r2SCAN run on sodium indium tin oxide (Na3In3SnO8) [R-3m] finished: Sn 5p orbital occupancy per atom = 0.9, DOS-weighted average of E − E_VBM over occupied Sn 5p states = -2.90 eV, O 2p orbital occupancy per atom = 5.0, DOS-weighted average of E − E_VBM over occupied O 2p states = -1.50 eV
r2SCAN run on lanthanum nickel tin germanide (La2Ni4SnGe3) [P-4m2] finished: Sn 5s orbital occupancy per atom = 1.3, DOS-weighted average of E − E_F over occupied Sn 5s states = -7.88 eV, Sn 5p orbital occupancy per atom = 2.8, DOS-weighted average of E − E_F over occupied Sn 5p states = -3.49 eV, Ge 4s orbital occupancy per atom = 1.4, DOS-weighted average of E − E_F over occupied Ge 4s states = -8.86 eV
r2SCAN+rVV10 run on copper platinum telluride (CuPtTe4) [P2/m] finished: Te 5p orbital occupancy per atom = 4.2, DOS-weighted average of E − E_F over occupied Te 5p states = -3.55 eV
r2SCAN run on Nb3MoCo2 [Fmm2] finished: Nb 4d orbital occupancy per atom = 4.2, DOS-weighted average of E − E_F over occupied Nb 4d states = -2.32 eV, Mo 4d orbital occupancy per atom = 5.3, DOS-weighted average of E − E_F over occupied Mo 4d states = -2.28 eV, Co 3d orbital occupancy per atom = 7.8, DOS-weighted average of E − E_F over occupied Co 3d states = -2.25 eV